Crystal, Space group, Method, Result
cesium silver vanadium selenide CsAg2VSe4, Ama2, r2SCAN+rVV10, absolute value of eQV_zz/h at the vanadium nucleus 1.63 MHz; highest-frequency V NQR line 0.315 MHz
Ga2Te2BrCl, Cm, r2SCAN+rVV10, absolute value of eQV_zz/h at the chlorine nucleus 36.7 MHz; highest-frequency Cl NQR line 18.4 MHz
cesium magnesium manganese chloride CsMgMnCl6, C2, r2SCAN+U+rVV10, absolute value of eQV_zz/h at the magnesium nucleus 3.25 MHz; highest-frequency Mg NQR line 0.866 MHz; electric field gradient Vzz at Mn -3.86 ×10²¹ V/m²; Mn-site field-gradient asymmetry parameter 0.02; absolute value of eQV_zz/h at the manganese nucleus 30.8 MHz; highest-frequency Mn NQR line 9.25 MHz
barium calcium rhodium oxide BaCa2RhO5, Immm, r²SCAN, absolute value of eQV_zz/h at the calcium nucleus 1.22 MHz; highest-frequency Ca NQR line 0.246 MHz; electric field gradient Vzz at Rh 10.5 ×10²¹ V/m²; Rh-site field-gradient asymmetry parameter 0.30
Sr8MgIn2, Immm, r²SCAN, absolute value of eQV_zz/h at the indium nucleus 126 MHz; highest-frequency In NQR line 20.8 MHz
Ti3RhPdIn3, P-6, r²SCAN, absolute value of eQV_zz/h at the indium nucleus 167 MHz; highest-frequency In NQR line 27.5 MHz
sodium lithium plutonium chloride NaLi2PuCl8, P-1, r2SCAN+U, absolute value of eQV_zz/h at the lithium nucleus 0.121 MHz; highest-frequency Li NQR line 0.068 MHz
Sc2Ni2Pt, P4/mbm, r²SCAN, absolute value of eQV_zz/h at the nickel nucleus 25.5 MHz; highest-frequency Ni NQR line 13.2 MHz
C30H22Cl2CuN2O12, P-1, r2SCAN+rVV10, absolute value of eQV_zz/h at the copper nucleus 57.2 MHz; highest-frequency Cu NQR line 29.7 MHz; electric field gradient Vzz at Cl 1.17 ×10²¹ V/m²; Cl-site field-gradient asymmetry parameter 0.47; absolute value of eQV_zz/h at the chlorine nucleus 2.32 MHz; highest-frequency Cl NQR line 1.20 MHz
ordered Ba0.5Ca0.5Hf0.5Zr0.5O3, F-43m, r²SCAN, absolute value of eQV_zz/h at the oxygen nucleus 1.32 MHz; highest-frequency O NQR line 0.370 MHz
SrLaPd4Sn2 intermetallic, P-6m2, r²SCAN, absolute value of eQV_zz/h at the lanthanum nucleus 52.7 MHz; highest-frequency La NQR line 11.3 MHz; electric field gradient Vzz at Sn 13.8 ×10²¹ V/m²; Sn-site field-gradient asymmetry parameter 0.00
potassium rhenium nitride K2ReN3, Cmcm, r²SCAN, absolute value of eQV_zz/h at the rhenium nucleus 431 MHz; highest-frequency Re NQR line 116 MHz